With PET-OMat-S (machine-learned potential), we obtain for Pd₂Ge in P6₃/mmc, hexagonal a volume of 15.3 Å³/atom. With GGA-PBEsol, we obtain for PdAuAgBi in R-3m, rhombohedral a density of states within about 0.2 eV of the Fermi level of 0.318 states/eV per atom. With PBE+D3(BJ), we obtain for Bi₄Te₂Se in R-3m, rhombohedral (uniaxial strain ∥ [1-100]: -0.8%) (remark: doubtful: the gap is so narrow that the bands may be crossed or inverted) a computed smallest direct gap of 0.119 eV. With GGA-PBE, we obtain for Hf₂CoPt₃Si₄ in C222, orthorhombic a density of states within about 0.2 eV of the Fermi level of 0.513 states/eV per atom, a spin polarisation near the Fermi level of 13.54 % and a largest spin moment on one atom of 0.731 μB.